Relaxed structures from a DFT study of interstitial Na at the threading screw (c-type) dislocation in AlN (P63mc)

They can include metastable forms and reference structures, such as a clean host or a free molecule. Learned potentials proposed many of the starting structures, and made any amorphous part.

The defect in the dipole's cell (Al336N336Na, charge +2, net moment 1 μB), relaxed in r2SCAN:
673
Lattice="17.0646 -18.8737 2.4891 20.2065 18.8737 -2.4891 0 0 9.9566" pbc="T T T"
N 26.637 11.675 -1.414
N 17.386 11.666 -1.331
N 15.863 14.314 -1.321
N 20.463 11.693 -1.205
N 23.55 11.7 -1.233
N 18.923 14.405 -1.106
Al 14.226 9.892 -1.019
N 22.015 14.406 -1.05
Al 26.666 9.879 -0.869
Al 15.794 7.225 -0.822
Al 17.353 9.879 -0.764
Al 15.806 12.527 -0.827
N 20.465 17.11 -0.806
Al 25.081 7.235 -0.735
Al 20.448 9.891 -0.651
Al 23.548 9.902 -0.685
Al 25.115 12.576 -0.669
Al 17.326 4.506 -0.556
Al 18.889 7.191 -0.643
Al 21.989 7.2 -0.613
Al 18.904 12.585 -0.626
Al 22.007 12.589 -0.572
Al 20.425 4.503 -0.456
Al 23.526 4.516 -0.495
Al 17.355 15.275 -0.529
Al 20.462 15.28 -0.395
Al 18.855 1.811 -0.228
Al 21.933 1.811 -0.2
N 31.329 1.878 -0.121
N 4.924 4.51 -0.101
Al 1.819 0.887 0.085
Al 4.898 0.885 0.107
Al 35.997 0.883 0.117
N 7.991 4.609 0.124
Al 14.077 -0.892 0.158
Al 23.467 -0.897 0.151
Al 32.84 0.927 0.213
N 9.307 2.084 0.163
N 32.847 4.526 0.18
Al 7.926 0.936 0.302
Al 26.504 -0.948 0.371
N 9.594 7.214 0.411
Al 15.748 -3.575 0.486
Al 6.455 3.601 0.497
N 11.036 -4.51 0.596
Al 25.045 -3.605 0.554
Al 11.012 1.441 0.551
N 11.131 4.514 0.609
N 11.152 9.897 0.553
N 29.758 -4.469 0.693
Al 29.666 -1.645 0.727
N 29.712 4.483 0.679
Al 12.634 -3.541 0.807
Al 31.35 3.513 0.848
Al 7.983 6.347 0.821
N 12.702 7.207 0.764
Al 26.586 -6.352 0.91
Al 9.448 3.75 0.929
N 28.189 7.182 0.884
N 14.255 9.899 0.882
Al 28.026 -3.774 0.991
N 12.805 1.95 0.959
N 26.634 9.872 1.031
N 7.962 -4.518 1.074
N 31.498 -1.971 1.075
N 14.264 4.55 1.093
N 26.629 4.47 1.134
N 15.809 7.209 1.078
N 17.363 9.891 1.133
N 15.817 12.58 1.067
Al 11.131 -6.3 1.179
Al 11.111 6.315 1.175
N 25.075 7.189 1.159
N 20.449 9.895 1.249
N 23.539 9.898 1.214
N 25.096 12.593 1.233
Al 9.578 -8.994 1.32
Al 29.733 -6.291 1.278
N 9.462 -1.845 1.3
N 17.328 4.473 1.343
Al 29.797 6.278 1.272
N 18.894 7.18 1.256
N 21.985 7.187 1.288
Al 12.669 9.001 1.323
N 18.912 12.606 1.273
N 22.003 12.604 1.327
N 4.902 -4.478 1.354
N 28.08 1.82 1.394
N 20.425 4.475 1.444
N 23.524 4.484 1.403
N 17.371 15.312 1.366
Al 12.681 3.663 1.514
Al 28.225 8.98 1.47
Al 14.224 11.685 1.478
N 20.466 15.306 1.503
Al 8.007 -6.328 1.564
Al 9.542 -3.708 1.572
Al 31.359 -3.688 1.621
N 6.434 -1.779 1.558
N 34.413 -1.743 1.607
N 15.727 1.747 1.566
N 24.996 1.784 1.613
Al 14.228 6.343 1.572
Al 15.785 9.006 1.622
N 3.362 -1.769 1.674
N 18.848 1.771 1.673
N 21.943 1.775 1.7
Al 28.251 3.719 1.717
Al 26.656 6.32 1.655
Al 25.1 8.992 1.726
Al 26.653 11.647 1.672
Al 17.352 11.676 1.747
Al 15.81 14.351 1.734
Al 17.325 6.297 1.814
Al 18.893 8.986 1.802
Al 21.995 8.994 1.84
Al 23.555 11.686 1.846
Al 6.461 -3.619 1.933
Al 15.755 3.605 1.907
Al 20.433 6.295 1.92
Al 23.537 6.305 1.877
Al 20.451 11.687 1.871
Al 10.83 -0.873 1.964
N 17.287 -0.929 1.977
N 20.403 -0.922 1.992
N 1.816 0.927 1.985
N 4.915 0.928 2.01
N 35.972 0.934 2.01
Al 25.075 3.621 2.002
Al 18.904 14.381 1.971
Al 22.012 14.38 2.028
Al 3.36 -3.599 2.081
N 14.087 -0.989 2.076
N 23.501 -0.926 2.054
Al 14.093 0.946 2.147
N 32.765 0.983 2.143
Al 18.864 3.603 2.079
Al 21.969 3.606 2.109
N 26.544 -0.916 2.227
Al 32.786 -0.931 2.209
N 7.955 0.916 2.165
N 18.882 -14.37 2.325
N 18.86 -3.611 2.261
N 21.973 -3.612 2.294
Al 7.912 -0.914 2.255
Al 29.202 0.709 2.294
N 10.902 0.849 2.253
Al 17.287 0.911 2.325
Al 20.467 17.071 2.267
N 15.763 -14.364 2.404
N 20.425 -6.295 2.444
N 15.744 -3.621 2.38
N 29.535 -0.989 2.41
Al 1.811 -0.905 2.373
Al 4.901 -0.911 2.351
Al 35.971 -0.903 2.356
Al 20.391 0.909 2.382
Al 23.464 0.909 2.402
Al 26.429 0.899 2.369
N 6.486 3.612 2.402
N 17.323 -11.683 2.505
N 20.434 -11.676 2.485
N 18.876 -8.988 2.518
N 17.315 -6.3 2.487
N 25.086 -3.615 2.461
N 23.529 -11.648 2.615
N 15.769 -9.002 2.623
N 21.982 -8.978 2.559
N 23.539 -6.3 2.551
N 14.208 -11.671 2.678
N 25.097 -8.991 2.746
N 14.211 -6.35 2.681
N 12.65 -3.723 2.691
Al 15.751 -1.77 2.711
Al 18.853 -1.783 2.666
Al 21.949 -1.787 2.704
Al 3.366 1.786 2.677
Al 34.419 1.781 2.749
N 8.04 6.298 2.723
N 26.642 -6.317 2.81
Al 6.448 1.783 2.791
N 9.576 3.604 2.81
N 31.286 3.691 2.76
Al 17.331 -15.288 2.861
Al 20.428 -15.29 2.857
N 12.643 -8.996 2.878
Al 20.416 -4.482 2.922
N 28.168 -3.672 2.86
Al 25.035 -1.789 2.856
Al 14.231 -15.285 3.009
Al 18.882 -12.593 3.028
N 11.079 -11.679 2.986
Al 17.324 -4.483 2.963
Al 23.515 -4.486 3.022
Al 4.918 4.484 2.974
Al 15.783 -12.59 3.121
Al 21.973 -12.584 3.087
Al 17.337 -9.898 3.139
Al 20.427 -9.886 3.11
Al 18.878 -7.186 3.071
Al 21.97 -7.179 3.108
N 11.089 -6.311 3.079
Al 9.586 1.74 3.068
N 11.159 6.271 3.076
Al 23.514 -9.871 3.233
N 9.535 -8.993 3.218
Al 15.794 -7.212 3.188
N 29.778 -6.274 3.177
Al 14.253 -4.559 3.169
Al 12.819 -1.997 3.234
Al 28.141 -1.836 3.182
Al 7.994 4.492 3.245
Al 32.9 4.537 3.223
N 29.738 6.301 3.176
N 12.707 8.976 3.223
Al 14.236 -9.891 3.316
Al 25.063 -7.197 3.295
Al 26.587 -4.519 3.325
Al 31.391 1.956 3.313
Al 12.683 -12.58 3.361
N 9.447 -3.76 3.432
N 12.703 3.528 3.428
N 28.194 8.992 3.369
N 14.267 11.672 3.377
Al 26.629 -9.871 3.485
Al 12.687 -7.213 3.472
N 7.959 -6.338 3.463
N 31.337 -3.556 3.521
N 28.075 3.761 3.545
N 14.252 6.285 3.467
N 26.601 6.34 3.548
Al 9.567 7.19 3.484
N 15.811 8.981 3.52
Al 11.128 -9.899 3.618
Al 28.183 -7.184 3.596
N 11.043 -1.431 3.643
N 25.082 9.005 3.623
Al 11.12 9.888 3.633
N 17.386 11.665 3.641
N 26.649 11.683 3.572
N 15.876 14.339 3.615
Al 11.138 -4.534 3.677
Al 11.097 4.492 3.685
N 17.346 6.27 3.713
N 18.912 8.971 3.7
N 21.999 8.986 3.74
N 23.557 11.704 3.746
Al 9.572 -7.215 3.841
Al 29.718 -4.498 3.778
N 6.442 -3.585 3.839
N 29.605 1.403 3.834
N 15.79 3.562 3.802
Al 29.78 4.529 3.784
N 20.442 6.273 3.819
N 23.529 6.284 3.776
N 20.466 11.691 3.772
N 25.065 3.588 3.904
Al 12.663 7.196 3.853
N 18.932 14.394 3.872
N 22.027 14.405 3.928
N 3.354 -3.572 3.98
N 18.881 3.574 3.977
N 21.975 3.576 4.007
Al 28.222 7.207 3.954
Al 14.227 9.882 3.963
N 7.97 -0.908 4.122
N 32.833 -0.852 4.134
N 14.169 0.844 4.077
Al 14.221 4.516 4.145
Al 26.666 9.884 4.111
Al 15.812 12.541 4.136
Al 7.971 -4.605 4.189
Al 9.387 -2.053 4.159
N 35.984 -0.868 4.25
N 17.314 0.873 4.22
N 26.539 0.899 4.205
Al 15.779 7.2 4.155
Al 25.08 7.232 4.24
Al 17.347 9.874 4.211
N 20.496 17.105 4.167
N 1.821 -0.876 4.271
N 4.918 -0.881 4.251
N 20.414 0.879 4.279
N 23.503 0.882 4.298
Al 12.661 1.873 4.335
Al 27.941 2.067 4.341
Al 26.591 4.614 4.279
Al 18.883 7.188 4.333
Al 20.446 9.889 4.327
Al 23.549 9.904 4.292
Al 25.123 12.585 4.309
Al 4.907 -4.507 4.433
Al 31.328 -1.88 4.393
Al 17.314 4.499 4.421
Al 21.985 7.2 4.367
Al 18.907 12.577 4.353
Al 22.011 12.589 4.406
Al 20.422 4.501 4.522
Al 23.523 4.513 4.482
Al 17.369 15.262 4.453
N 15.835 -1.826 4.606
N 18.896 -1.812 4.566
N 22.002 -1.811 4.604
Al 34.408 -1.801 4.646
N 3.415 1.81 4.576
Al 15.736 1.807 4.597
N 34.508 1.846 4.635
Al 20.473 15.277 4.58
Al 6.458 -1.825 4.679
N 6.571 1.798 4.694
Al 18.854 1.811 4.745
N 17.325 -15.255 4.761
N 20.439 -15.261 4.757
N 20.439 -4.5 4.822
Al 3.367 -1.808 4.755
N 25.148 -1.806 4.758
Al 21.953 1.813 4.783
Al 25.038 1.826 4.753
N 14.203 -15.243 4.905
N 18.885 -12.575 4.928
N 17.332 -4.509 4.862
N 23.562 -4.499 4.926
N 4.96 4.493 4.877
N 15.768 -12.568 5.02
N 21.995 -12.574 4.987
N 17.332 -9.894 5.038
N 20.439 -9.884 5.01
N 18.884 -7.195 4.971
N 21.995 -7.189 5.009
N 13.022 -2.122 5.045
N 23.548 -9.884 5.132
N 15.789 -7.229 5.087
N 14.274 -4.628 5.067
N 28.357 -1.824 5.075
Al 17.36 -0.88 5.063
Al 20.437 -0.885 5.072
Al 23.547 -0.886 5.133
Al 1.85 0.888 5.061
Al 4.962 0.88 5.087
Al 36.037 0.894 5.08
N 9.88 1.729 5.063
N 31.624 2.114 5.126
N 8.084 4.488 5.133
N 32.927 4.637 5.12
Al 17.331 -17.084 5.165
N 14.213 -9.874 5.214
N 25.107 -7.203 5.191
N 26.679 -4.515 5.212
Al 14.352 -0.926 5.205
Al 8.152 0.891 5.213
Al 33.014 0.961 5.239
N 12.655 -12.531 5.252
Al 18.886 -3.581 5.341
Al 26.739 -0.918 5.302
Al 18.884 -14.391 5.403
N 26.667 -9.892 5.384
N 12.652 -7.208 5.374
Al 15.798 -3.598 5.443
Al 21.985 -3.583 5.373
Al 11.375 -1.446 5.417
N 9.611 7.193 5.381
Al 15.783 -14.389 5.483
N 11.092 -9.885 5.518
N 28.232 -7.201 5.495
Al 20.433 -6.28 5.524
Al 6.491 3.576 5.495
N 11.154 9.884 5.532
Al 17.339 -11.694 5.584
Al 20.433 -11.687 5.563
Al 18.886 -8.987 5.595
Al 21.979 -8.981 5.64
Al 17.341 -6.289 5.563
Al 23.533 -6.282 5.633
N 11.124 -4.497 5.576
Al 25.092 -3.584 5.556
Al 29.934 1.459 5.645
N 11.197 4.512 5.576
Al 23.524 -11.682 5.7
Al 15.8 -9.004 5.706
N 9.546 -7.192 5.74
N 29.817 -4.517 5.67
N 29.742 4.519 5.667
N 12.707 7.198 5.75
Al 14.242 -11.673 5.752
Al 25.079 -8.99 5.825
Al 14.273 -6.355 5.78
Al 9.61 3.554 5.828
Al 8.024 6.288 5.791
Al 26.634 -6.301 5.882
Al 12.83 -3.765 5.863
Al 28.209 -3.562 5.899
Al 31.468 3.783 5.899
N 28.188 7.211 5.856
N 14.261 9.882 5.861
Al 12.684 -8.998 5.957
N 9.524 -1.875 6.045
N 14.282 4.514 6.029
N 26.643 9.901 6.011
N 15.854 12.527 6.034
Al 11.133 -11.677 6.071
Al 11.143 -6.305 6.143
N 8.004 -4.514 6.088
N 15.814 7.197 6.05
N 25.068 7.219 6.138
N 17.374 9.871 6.108
N 12.738 1.824 6.2
N 28.105 1.936 6.164
N 26.598 4.561 6.176
Al 11.116 6.301 6.164
N 18.9 7.175 6.233
N 20.454 9.892 6.227
N 23.54 9.909 6.191
N 25.106 12.608 6.208
Al 9.579 -8.99 6.293
Al 29.737 -6.299 6.272
N 4.923 -4.465 6.333
N 31.442 -1.881 6.256
N 17.338 4.477 6.323
Al 29.786 6.311 6.257
N 21.988 7.187 6.267
Al 12.673 8.993 6.302
N 18.923 12.595 6.254
N 22.01 12.606 6.305
N 20.434 4.472 6.423
N 23.53 4.477 6.385
Al 28.231 9.003 6.446
Al 14.239 11.669 6.445
N 17.389 15.294 6.361
Al 9.597 -3.659 6.53
N 34.483 -1.778 6.545
N 15.788 1.771 6.497
Al 12.698 3.688 6.508
Al 14.236 6.322 6.535
N 20.479 15.304 6.479
Al 8.025 -6.327 6.555
Al 31.354 -3.718 6.585
N 6.529 -1.744 6.579
N 18.871 1.771 6.646
N 25.101 1.763 6.647
Al 28.189 3.686 6.612
Al 26.651 6.367 6.636
Al 15.79 8.994 6.597
Al 26.672 11.682 6.647
N 3.396 -1.766 6.656
N 21.975 1.772 6.681
Al 25.102 9.014 6.703
Al 17.372 11.647 6.726
Al 15.863 14.268 6.733
Al 11.232 0.968 6.772
Al 17.331 6.297 6.793
Al 23.545 6.305 6.849
Al 18.901 8.977 6.78
Al 22.001 8.994 6.817
Al 23.563 11.694 6.824
Al 6.49 -3.601 6.915
Al 15.772 3.611 6.888
Al 20.439 6.292 6.898
Al 20.461 11.683 6.85
Al 18.923 14.373 6.95
Al 30.116 -0.956 7.021
N 17.32 -0.928 6.968
N 20.431 -0.923 6.972
N 23.553 -0.93 7.025
N 1.857 0.926 6.96
N 4.967 0.931 6.98
N 36.053 0.934 6.982
Al 25.096 3.618 6.972
Al 22.022 14.381 7.006
N 17.37 -17.052 7.061
Al 3.375 -3.597 7.061
N 14.249 -0.935 7.071
N 11.32 -0.823 7.093
N 33.077 0.949 7.083
N 8.153 0.982 7.122
Al 18.874 3.602 7.055
Al 21.98 3.603 7.087
N 18.873 -3.61 7.241
N 26.755 -0.951 7.223
Al 8.126 -0.919 7.217
Al 33.008 -0.876 7.221
N 30.26 0.755 7.216
Al 14.288 0.899 7.167
Al 20.485 17.069 7.249
N 18.902 -14.371 7.304
N 15.756 -3.611 7.349
N 21.987 -3.613 7.271
Al 1.838 -0.906 7.349
Al 4.949 -0.907 7.326
Al 36.018 -0.904 7.33
Al 17.319 0.914 7.31
Al 26.74 0.966 7.258
N 15.789 -14.353 7.383
N 20.432 -6.297 7.423
N 25.105 -3.613 7.45
Al 20.415 0.909 7.357
Al 23.522 0.906 7.356
N 6.501 3.619 7.388
N 17.334 -11.675 7.484
N 20.447 -11.683 7.464
N 18.882 -8.987 7.496
N 21.993 -8.989 7.538
N 17.32 -6.295 7.464
N 23.546 -6.301 7.532
N 23.558 -11.688 7.595
N 15.774 -8.978 7.606
Al 18.87 -1.782 7.649
N 14.231 -11.632 7.652
N 25.101 -9.006 7.721
N 14.208 -6.298 7.681
N 12.662 -3.615 7.732
Al 15.772 -1.777 7.734
Al 21.976 -1.786 7.677
Al 3.396 1.786 7.651
Al 6.499 1.776 7.734
N 9.599 3.703 7.715
N 31.339 3.679 7.75
N 8.035 6.34 7.682
Al 17.35 -15.286 7.84
Al 20.451 -15.293 7.834
N 26.649 -6.347 7.772
N 28.209 -3.713 7.792
Al 25.097 -1.766 7.793
Al 34.543 1.8 7.77
N 12.646 -8.972 7.858
Al 17.325 -4.479 7.937
Al 20.424 -4.482 7.899
Al 31.54 1.81 7.949
Al 14.254 -15.264 7.975
Al 18.891 -12.592 8.007
N 11.089 -11.657 7.975
Al 18.88 -7.184 8.049
N 11.086 -6.261 8.044
Al 23.523 -4.483 8.003
Al 12.638 -1.757 7.993
Al 4.921 4.485 7.957
Al 15.793 -12.578 8.096
Al 21.987 -12.597 8.066
Al 17.339 -9.888 8.118
Al 20.432 -9.89 8.088
Al 21.975 -7.185 8.085
N 11.155 6.31 8.064
Al 23.524 -9.895 8.207
N 9.54 -8.965 8.194
Al 15.792 -7.186 8.174
N 29.779 -6.304 8.175
Al 26.603 -4.553 8.247
Al 14.249 -4.49 8.193
Al 32.922 4.517 8.248
Al 7.998 4.551 8.181
N 29.732 6.268 8.157
N 12.708 8.992 8.201
Al 14.244 -9.864 8.298
Al 25.065 -7.211 8.264
Al 9.461 1.985 8.311
N 28.197 8.986 8.347
N 14.262 11.683 8.346
Al 12.72 -12.516 8.35
Al 12.681 -7.185 8.447
N 7.996 -6.272 8.45
N 9.55 -3.511 8.433
Al 28.089 -1.996 8.371
N 12.792 3.747 8.367
N 14.283 6.333 8.434
Al 26.631 -9.888 8.46
N 31.452 -3.762 8.45
N 28.107 3.617 8.527
N 26.618 6.357 8.531
Al 9.561 7.208 8.466
N 15.817 8.999 8.498
Al 11.129 -9.876 8.599
Al 28.181 -7.199 8.58
N 11.21 1.336 8.595
N 25.081 9.004 8.6
Al 11.118 9.89 8.611
Al 11.156 -4.49 8.665
Al 29.761 -4.513 8.742
Al 11.12 4.532 8.664
Al 29.81 4.472 8.745
N 17.353 6.279 8.695
N 18.914 8.973 8.68
N 21.999 8.985 8.718
Al 9.585 -7.189 8.83
N 6.459 -3.56 8.807
N 29.87 -1.456 8.762
N 15.799 3.577 8.795
N 20.447 6.273 8.797
N 23.537 6.281 8.751
Al 12.675 7.214 8.821
N 25.08 3.581 8.881
Al 28.24 7.206 8.943
N 3.366 -3.57 8.959
N 14.297 0.865 9.018
N 18.888 3.574 8.954
N 21.98 3.575 8.988
Al 8.026 -4.513 9.146
N 8.086 -0.855 9.121
N 32.975 -0.865 9.074
Al 12.877 2.029 9.085
Al 31.588 -2.051 9.204
N 1.831 -0.876 9.248
N 4.935 -0.872 9.22
N 36.014 -0.873 9.23
N 17.323 0.879 9.209
N 26.563 0.883 9.191
Al 14.265 4.595 9.151
Al 26.603 4.642 9.199
Na 29.513 0.713 9.282
N 20.402 0.877 9.255
N 23.459 0.857 9.251
Al 4.925 -4.496 9.411
Al 9.572 -1.895 9.413
N 18.832 -1.81 9.548
N 3.368 1.815 9.549
Al 6.5 -1.807 9.616
N 15.676 -1.804 9.635
N 21.942 -1.819 9.576
N 6.442 1.824 9.628
Al 15.765 1.811 9.622
N 17.342 -15.253 9.741
N 20.452 -15.26 9.733
Al 3.382 -1.806 9.729
N 25.022 -1.824 9.687
Al 34.459 -1.804 9.662
Al 24.962 1.8 9.67
N 34.433 1.82 9.671
Al 27.582 2.266 9.655
N 17.284 -4.493 9.84
N 20.408 -4.499 9.799
N 14.232 -15.238 9.882
N 18.885 -12.57 9.906
N 18.864 -7.187 9.95
N 23.519 -4.511 9.901
N 12.384 -1.77 9.912
N 15.772 -12.558 9.996
N 21.993 -12.575 9.965
N 17.32 -9.879 10.017
N 20.43 -9.881 9.988
N 21.976 -7.191 9.984
Al 17.275 -0.878 10.039
Al 20.387 -0.887 10.047
Al 17.376 -17.083 10.146
N 23.533 -9.883 10.104
N 15.752 -7.187 10.07
N 26.579 -4.619 10.146
N 14.156 -4.494 10.079
N 12.665 -12.546 10.248
N 14.206 -9.869 10.196
N 25.074 -7.231 10.163
N 27.901 -2.079 10.195
N 12.629 -7.195 10.343
Al 18.853 -3.579 10.317
Al 18.894 -14.387 10.382
N 26.661 -9.882 10.361
Al 21.952 -3.587 10.35
Al 15.799 -14.376 10.459
Al 20.431 -11.685 10.541
N 11.088 -9.891 10.497
N 28.215 -7.198 10.483
Al 17.321 -6.276 10.545
Al 20.417 -6.279 10.501
Al 17.338 -11.684 10.562
Al 18.878 -8.981 10.574
Al 21.969 -8.978 10.615
Al 23.513 -6.291 10.606
Al 14.246 -11.67 10.739
Al 23.515 -11.67 10.672
Al 15.785 -8.982 10.684
N 9.537 -7.198 10.727
Al 14.22 -6.29 10.748
Al 25.063 -9.002 10.802
Al 12.678 -8.99 10.935
Al 11.131 -11.69 11.046
N 17.334 -17.057 12.047
